Computed values

When In2GaAlO6 (space group R3) (+3% uniaxial strain along [11-20]) is calculated with PBEsol, the volume is 10.8 Å³/atom.
We ran SevenNet-0 (machine-learned potential) on Ta$_2$CN (space group P-6m2, no. 187) (+2.4% uniaxial strain along [0001], other dimensions held) and found that its lowest optical phonon at the zone centre (negative if imaginary) is 82.04 cm⁻¹.
We ran PET-MAD-S 1.6 (machine-learned potential) on In2AlAs2Sb (space group P3m1) and found that its elastic constant C44 is 23.44 GPa, its Poisson's ratio (Hill average) is 0.298, its Vickers hardness (empirical estimate) is 3.829 GPa, its longitudinal speed of sound in a polycrystal is 4.146 km/s, its transverse speed of sound in a polycrystal is 2.225 km/s and its elastic Debye temperature is 242.0 K.
When Ir$_2$Si (space group P6$_3$/mmc, no. 194) (on the lattice of Ni2Si) is calculated with r2SCAN, the mean distance to the nearest neighbour is 2.311 Å and the mean distance from the Ir site to its first shell of neighbours is 2.499 Å.